Calculated properties

r2SCAN ΔSCF on r2SCAN+rVV10 geometries gives an O atom (bonded to N of the surface; accepting an H bond from O) of reacted O3 (split into O2 (on Si) and H2NO (with NH2 from the slab, with no bond to the surface)) on a-Si₂N₂O whose surface holds 1.7 NH₂, 3.4 OH and 3.4 NH per nm² (coverage 0.85 per nm²) (remark: its lab check passed, but had no case like this; one small patch, and a learned potential made the glass; the surface is metastable, as it has a lower form; other products may be lower) an initial-state contribution to the O 1s core-level shift relative to the substrate peak of 2.37 eV.
PBEsol ΔSCF on HSE06 geometries predicts that an O atom (bonded to 1 Si at 1.62 Å and 2 Hf at 2.08 to 2.52 Å; 2.8 Å from the defect's centre; 0.2 Å into the monoclinic HfO2 from the interface) at an O vacancy (charge -1; spin moment 1 μB; 0.6 Å into the amorphous SiO2 from the interface) in a stack of monoclinic HfO2(001) on amorphous SiO2 (remark: atoms' shifts narrowly missed their lab check; one small model of the interface) has an O 1s binding energy shift due to initial-state effects, taking as reference the mean line inside the defect-free monoclinic HfO₂ layer of -0.53 eV and a final-state component of the O 1s CLS vs. the mean line in the interior of pristine m-HfO₂ of 0.53 eV.
PBEsol ΔSCF on HSE06 geometries gives an O atom (bonded to 2 Si at 1.61 to 1.63 Å with an angle of 143°; 4.8 Å from the defect's centre; 1.1 Å into the amorphous SiO2 from the Si0.75Ge0.25/SiO2 interface at the channel's upper face) at a Si vacancy with added 3 H (charge 0; spin moment 1 μB; 2.9 Å into the Si0.75Ge0.25 from the Si0.75Ge0.25/SiO2 interface at the channel's upper face) in a stack of HfO₂/SiO₂ on Si₀.₇₅Ge₀.₂₅(001) pseudomorphically strained to Si (remark: atoms' shifts narrowly missed their lab check; one small model of the interface; the alloy is an ordered stand-in) an initial-state contribution to the O 1s core-level shift, referenced to the mean line in the defect-free amorphous SiO₂ on the channel's upper face of -0.07 eV and a screening contribution to the O 1s CLS vs. the mean line in defect-free amorphous SiO₂ on the upper face of the channel of -0.42 eV.
r2SCAN ΔSCF on r2SCAN+rVV10 geometries predicts that a surface O atom (bonded to H and 2 La, and to Zr of the adsorbate; level with the adsorbate-free surface's top heavy atom) beside the adsorbed product of the step O-H* + O-Zr(NEtMe)3* → (O)2Zr(NEtMe)2* + HNEtMe (earlier: Zr(NEtMe)4 binds at O-H and loses NEtMe as HNEtMe) on hydroxylated hexagonal La2O3(0001), with 10.0 OH per nm² (coverage 0.83 per nm²) (remark: its lab check passed, but had no case like this; one of several forms of this termination; the surface is metastable, as it has a lower form; the substrate's O line converged slowly; the product may have lower forms) has an initial-state contribution to the O 1s core-level shift relative to the substrate peak of 1.42 eV.
r2SCAN ΔSCF on r2SCAN+rVV10 geometries predicts that an O atom (bonded to H and O) of intact adsorbed H2O2 on monoclinic HfO₂(-111) fluorinated to 18.3 F atoms/nm² (coverage 0.76 per nm²) (remark: its lab check passed, but had no case like this; the surface is metastable, as it has a lower form; a bond of the surface opens) has an initial-state contribution to the O 1s core-level shift relative to the substrate peak of 1.87 eV.
r2SCAN ΔSCF on r2SCAN+rVV10 geometries predicts that an O atom (in O4Ru; bonded to Ru, and to C of the surface) of reacted RuO4 (turned into CH3O4Ru (with CH3 from the slab, on Si)) on α-cristobalite SiO₂(101) surface with 4.9 Si-CH₃ groups per nm² (coverage 0.61 per nm²) (remark: its lab check passed, but had no case like this; other products may be lower) has an initial-state contribution to the O 1s core-level shift relative to the substrate peak of 1.86 eV.
r2SCAN ΔSCF on r2SCAN+rVV10 geometries predicts that a surface O atom (bonded to Al, and to W of the adsorbate; 0.5 Å above the adsorbate-free surface's top heavy atom) beside the adsorbed product of the step WF5* → WF4* + F* (earlier: WF6 dissociates at its bond to F) on clean α-Al₂O₃(0001) surface (coverage 0.73 per nm²) (remark: its lab check passed, but had no case like this; the product may have lower forms) has an initial-state contribution to the O 1s core-level shift relative to the substrate peak of 2.99 eV.
r2SCAN ΔSCF on r2SCAN+rVV10 geometries gives an O atom (bonded to O, and to Ge of the surface) of intact adsorbed O2 on bare Si0.5Ge0.5(100), with buckled dimers (p(2×2)) (coverage 0.82 per nm²) (remark: not checked against measurements; one random arrangement of the alloy; at best metastable, as a reacted form is lower) an O 1s binding-energy shift excluding final-state relaxation, relative to O coordinated to 2 H in gaseous H₂O of 1.23 eV.
PBEsol ΔSCF on HSE06 geometries gives an O atom (bonded to 3 Al at 1.80 to 1.95 Å; 4.8 Å from the defect's centre; 4.0 Å into the amorphous Al2O3 from the interface at the C face (000-1) of 4H-SiC) at an O vacancy (charge -1; spin moment 1 μB; 1.8 Å into the amorphous Al2O3 from the interface at the C face (000-1) of 4H-SiC) in a stack of Al₂O₃/4H-SiC(0001) (remark: atoms' shifts narrowly missed their lab check; one small model of the interface) an initial-state O 1s CLS vs. the mean line of the defect-free a-Al₂O₃ interior of 0.04 eV and a screening contribution to the O 1s binding-energy shift with respect to the average inside the a-Al₂O₃ without the defect of -0.31 eV.
PBEsol ΔSCF on HSE06 geometries gives an O atom (bonded to 1 Si at 1.61 Å, 1 Zr at 2.17 Å and 1 Hf at 2.49 Å; 2.9 Å from the defect's centre; 0.2 Å into the amorphous SiO2 from the interface) at an O vacancy with added Cl (charge 0; spin moment 1 μB; 0.6 Å into the orthorhombic Hf0.5Zr0.5O2 from the interface) in a stack of interface model of orthorhombic Hf₀.₅Zr₀.₅O₂(100) on a-SiO₂ (remark: atoms' shifts narrowly missed their lab check; one small model of the interface; the alloy is an ordered stand-in) an initial-state component of the O 1s CLS vs. the same atom in the defect-free cell of -0.12 eV and a final-state (screening) contribution to the O 1s binding energy shift relative to the same atom in the defect-free structure of -0.12 eV.
PBEsol ΔSCF on HSE06 geometries predicts that an O atom (bonded to 1 H at 0.97 Å, 1 Ga at 1.99 Å, 1 Zn at 2.17 Å and 1 In at 2.20 Å; bonded to the added H; 3.2 Å into the amorphous InGaZnO4 from the interface) at Cu on Ga's site with added H (charge 0; spin moment 1 μB; 3.6 Å into the amorphous InGaZnO4 from the interface) in a stack of a-SiO₂/a-InGaZnO₄ stack (model 2) (remark: atoms' shifts narrowly missed their lab check; one small model of the interface; a lower structure may be missing) has an initial-state O 1s CLS vs. the mean line of the defect-free a-InGaZnO₄ interior of 0.95 eV and a screening contribution to the O 1s binding-energy shift with respect to the average inside the a-InGaZnO₄ without the defect of 0.65 eV.
PBEsol ΔSCF on HSE06 geometries predicts that an O atom (bonded to 1 C at 1.34 Å and 1 Si at 1.64 Å with an angle of 139°; bonded to the added C; 1.3 Å into the amorphous SiO2 from the interface) at interstitial C (charge -1; spin moment 1 μB; 1.2 Å into the amorphous SiO2 from the interface) in a stack of SiO₂/4H-SiC(1-100) (remark: atoms' shifts narrowly missed their lab check; one small model of the interface) has an initial-state component of the O 1s CLS vs. the same atom in the defect-free cell of -0.48 eV and a final-state (screening) contribution to the O 1s binding energy shift relative to the same atom in the defect-free structure of 0.37 eV.